Simulation summary

With HISS, we obtain for an O vacancy near the interface of amorphous HfO2 on monolayer MoS2 (depth in a-HfO2 = 1.1 Å, relative to interface 1) (remark: one site in one model; shallow levels aren't counted; the defect moves or rebonds away from this site; a lower structure may be missing) a stable charge across the gap of monolayer MoS2 of 2 e.